Calculated properties

## a shorted capacitor of wurtzite GaN (0001) between W-ended WN(0001) electrodes, 8 cation planes thick, NiAs-type WN strained to fit the film, single domain, planes counted from the interface that the polarization points away from
r2SCAN+rVV10 results
remark: not checked against measurements; an interface reacted
average cation Bader charge in cation layer 1: 1.57 e
average cation Bader charge in cation layer 2: 1.61 e
average cation Bader charge in cation layer 3: 1.62 e
average cation Bader charge in cation layer 4: 1.62 e
average cation Bader charge in cation layer 5: 1.62 e
average cation Bader charge in cation layer 6: 1.62 e

## ferroelectric Pca2_1 Hf$_{0.5}$Zr$_{0.5}$O$_2$(111) film sandwiched between Ru(0001) electrodes under short-circuit conditions, 6 cation planes thick, ordered alloy, hcp Ru strained to fit the film, abrupt single-domain model, polarization counted from cubic fluorite, with 1 O added for each outermost cation at its top interface, polarized away from the top interface, planes counted from the interface that the polarization points away from
r2SCAN+rVV10 results
remark: not checked against measurements
average cation Bader charge in cation layer 1: 2.66 e
average cation Bader charge in cation layer 2: 2.67 e
average cation Bader charge in cation layer 3: 2.67 e
average cation Bader charge in cation layer 4: 2.67 e
average cation Bader charge in cation layer 5: 2.67 e
average cation Bader charge in cation layer 6: 2.54 e

## a shorted capacitor of wurtzite Al0.67Sc0.33N (0001) between Si-ended NiSi2(111) electrodes, 8 cation planes thick, ordered alloy with zigzag chains of the rarer cation, fluorite-type NiSi2 strained to fit the film, abrupt single-domain model, polarized from bottom to top, with one N vacancy in the outermost layer at the bottom interface, one per 83 Å², neutral cell, planes counted from the interface that the polarization points away from
r2SCAN+rVV10 results
remark: not checked against measurements
average cation Bader charge in cation layer 1: 2.06 e
average cation Bader charge in cation layer 2: 2.23 e
average cation Bader charge in cation layer 3: 2.23 e
average cation Bader charge in cation layer 4: 2.23 e
average cation Bader charge in cation layer 5: 2.23 e
average cation Bader charge in cation layer 6: 2.23 e

## P4mm PbTiO$_3$(001) slab between two RuO$_2$-terminated SrRuO$_3$(001) electrodes held at the same potential, 17 cation planes with PbO outermost, ε$_{biaxial}$ = -2%, SrRuO$_3$ (Pm-3m perovskite) strained to the film's in-plane cell, sharp-interface monodomain model, planes indexed across the film from the tail to the head of P
r2SCAN+rVV10 results
remark: not checked against measurements
average cation Bader charge in cation layer 1: 1.46 e
average cation Bader charge in cation layer 2: 2.28 e
average cation Bader charge in cation layer 3: 1.43 e
average cation Bader charge in cation layer 4: 2.28 e
average cation Bader charge in cation layer 5: 1.43 e
average cation Bader charge in cation layer 6: 2.28 e

## shorted MIM structure with TiN(001) plates and a (001)-oriented P4mm BaTiO$_3$ insulator, 16 cation planes thick, ending in TiO2 below and BaO above, rock-salt TiN strained to fit the film, abrupt single-domain model, polarized toward the top interface, planes counted from the interface that the polarization points away from
r2SCAN+rVV10 results
remark: not checked against measurements; the electrode is strained by up to 6.1%
average cation Bader charge in cation layer 1: 2.18 e
average cation Bader charge in cation layer 2: 1.57 e
average cation Bader charge in cation layer 3: 2.29 e
average cation Bader charge in cation layer 4: 1.56 e
average cation Bader charge in cation layer 5: 2.29 e
average cation Bader charge in cation layer 6: 1.56 e

## NiAl(001)/PbTiO$_3$(001)/NiAl(001) capacitor (P4mm film, Ni-terminated electrodes) under short-circuit boundary conditions, 17 cation layers, TiO$_2$-terminated, CsCl-type NiAl strained to match the film, abrupt interfaces, single domain, layers numbered from the interface the polarization points away from
r2SCAN+rVV10 results
remark: not checked against measurements
average cation Bader charge in cation layer 1: 2.22 e
average cation Bader charge in cation layer 2: 1.44 e
average cation Bader charge in cation layer 3: 2.30 e
average cation Bader charge in cation layer 4: 1.43 e
average cation Bader charge in cation layer 5: 2.30 e
average cation Bader charge in cation layer 6: 1.43 e

## ferroelectric Pca2_1 Hf$_{0.5}$Zr$_{0.5}$O$_2$(001) film sandwiched between Mo(110) electrodes under short-circuit conditions, 8 cation planes thick, ordered alloy, bcc Mo strained to fit the film, abrupt single-domain model, polarization counted from cubic fluorite, with Al in place of all the outermost cations and 1/2 O removed for each outermost cation at its top interface, polarized toward the top interface, planes counted from the interface that the polarization points away from
r2SCAN+rVV10 results
remark: not checked against measurements
average cation Bader charge in cation layer 1: 2.44 e
average cation Bader charge in cation layer 2: 2.67 e
average cation Bader charge in cation layer 3: 2.67 e
average cation Bader charge in cation layer 4: 2.67 e
average cation Bader charge in cation layer 5: 2.67 e
average cation Bader charge in cation layer 6: 2.67 e

## ferroelectric Pca2_1 HfO$_2$(001) film sandwiched between Ir(111) electrodes under short-circuit conditions, 8 cation planes thick, fcc Ir strained to fit the film, abrupt single-domain model, polarization counted from cubic fluorite, planes counted from the interface that the polarization points away from
r2SCAN+rVV10 results
remark: not checked against measurements; the electrode is strained by up to 6.4%
average cation Bader charge in cation layer 1: 2.60 e
average cation Bader charge in cation layer 2: 2.66 e
average cation Bader charge in cation layer 3: 2.66 e
average cation Bader charge in cation layer 4: 2.66 e
average cation Bader charge in cation layer 5: 2.66 e
average cation Bader charge in cation layer 6: 2.66 e

## ferroelectric Pca2_1 Hf$_{0.5}$Zr$_{0.5}$O$_2$(001) film sandwiched between Cu(110) electrodes under short-circuit conditions, thickness: 8 cation planes, alloy: ordered, electrodes: fcc Cu strained to the film, model: abrupt single-domain, P reference: cubic fluorite, plane numbering: along P
r2SCAN+rVV10 results
remark: not checked against measurements
average cation Bader charge in cation layer 1: 2.59 e
average cation Bader charge in cation layer 2: 2.67 e
average cation Bader charge in cation layer 3: 2.67 e
average cation Bader charge in cation layer 4: 2.68 e
average cation Bader charge in cation layer 5: 2.68 e
average cation Bader charge in cation layer 6: 2.68 e

## a shorted capacitor of tetragonal (P4mm) KNbO3 (001) between Al(001) electrodes, 16 cation planes thick, ending in NbO2 below and KO above, fcc Al strained to fit the film, abrupt single-domain model, polarized toward the top interface, planes counted from the interface that the polarization points away from
r2SCAN+rVV10 results
remark: not checked against measurements; an electrode reconstructed
average cation Bader charge in cation layer 1: 2.42 e
average cation Bader charge in cation layer 2: 0.83 e
average cation Bader charge in cation layer 3: 2.79 e
average cation Bader charge in cation layer 4: 0.83 e
average cation Bader charge in cation layer 5: 2.82 e
average cation Bader charge in cation layer 6: 0.83 e

## short-circuited TaN(111)/ZnO(0001)/TaN(111) capacitor with a wurtzite film and Ta-terminated electrodes, 8 cation planes thick, rock-salt TaN strained to fit the film, single domain, planes counted from the interface that the polarization points away from
r2SCAN+rVV10 results
remark: not checked against measurements; an interface reacted
average cation Bader charge in cation layer 1: 0.44 e
average cation Bader charge in cation layer 2: 1.26 e
average cation Bader charge in cation layer 3: 1.27 e
average cation Bader charge in cation layer 4: 1.27 e
average cation Bader charge in cation layer 5: 1.27 e
average cation Bader charge in cation layer 6: 1.27 e

## P4mm BaTiO$_3$(001) slab between two RuO$_2$-terminated SrRuO$_3$(001) electrodes held at the same potential, 9 cation planes thick, ending in BaO, cubic perovskite SrRuO3 strained to fit the film, abrupt single-domain model, polarity named as it started, planes counted from the interface that the polarization points away from
r2SCAN+rVV10 results
remark: not checked against measurements; the film lost most of its polarization as it relaxed
average cation Bader charge in cation layer 1: 1.57 e
average cation Bader charge in cation layer 2: 2.30 e
average cation Bader charge in cation layer 3: 1.56 e
average cation Bader charge in cation layer 4: 2.31 e
average cation Bader charge in cation layer 5: 1.56 e
average cation Bader charge in cation layer 6: 2.31 e

## Ir(111)/wz-Zn$_{0.67}$Mg$_{0.33}$O(0001)/Ir(111) heterostructure under short-circuit conditions, monodomain layer 8 cation planes thick, lower-fraction cation ordered into zigzag chains, abrupt junctions, fcc Ir strained to be commensurate with the layer, plane index rising toward the interface P points to
r2SCAN+rVV10 results
remark: not checked against measurements
average cation Bader charge in cation layer 1: 1.40 e
average cation Bader charge in cation layer 2: 1.41 e
average cation Bader charge in cation layer 3: 1.41 e
average cation Bader charge in cation layer 4: 1.41 e
average cation Bader charge in cation layer 5: 1.41 e
average cation Bader charge in cation layer 6: 1.41 e

## TiN/o-Hf$_{0.5}$Zr$_{0.5}$O$_2$/TiN stack in short circuit ((001)-oriented Pca2_1 film, Ti-terminated (111) electrodes), 8 cation planes thick, ordered alloy, rock-salt TiN strained to fit the film, abrupt single-domain model, polarization counted from cubic fluorite, with 1/6 O removed for each outermost cation at its top interface, polarized away from the top interface, planes counted from the interface that the polarization points away from
r2SCAN+rVV10 results
remark: not checked against measurements; the film became distorted at an interface
average cation Bader charge in cation layer 1: 2.11 e
average cation Bader charge in cation layer 2: 2.67 e
average cation Bader charge in cation layer 3: 2.67 e
average cation Bader charge in cation layer 4: 2.67 e
average cation Bader charge in cation layer 5: 2.67 e
average cation Bader charge in cation layer 6: 2.63 e

## short-circuited metal-ferroelectric-metal capacitor with (001)-oriented Pca21 ZrO$_2$ and CoAl(110) electrodes, 8 cation layers thick, CsCl-type CoAl strained to match the film, single domain with abrupt interfaces, polarization relative to cubic fluorite, layers numbered along the polarization direction
r2SCAN+rVV10 results
remark: not checked against measurements; the electrode is strained by up to 6.5%
average cation Bader charge in cation layer 1: 2.54 e
average cation Bader charge in cation layer 2: 2.67 e
average cation Bader charge in cation layer 3: 2.68 e
average cation Bader charge in cation layer 4: 2.68 e
average cation Bader charge in cation layer 5: 2.68 e
average cation Bader charge in cation layer 6: 2.68 e

## zero-bias (short-circuit) capacitor with Mo(110) contacts on both sides of a P21/c ZrO$_2$(001) layer, 8 cation planes thick, clamped to the polar phase's lattice, twofold axis a along the polar phase's long axis, bcc Mo strained to fit the film, abrupt single-domain model, planes counted from an interface, mean of both sides
r2SCAN+rVV10 results
remark: not checked against measurements
average cation Bader charge in cation layer 1: 2.41 e
average cation Bader charge in cation layer 2: 2.67 e
average cation Bader charge in cation layer 3: 2.67 e
average cation Bader charge in cation layer 4: 2.67 e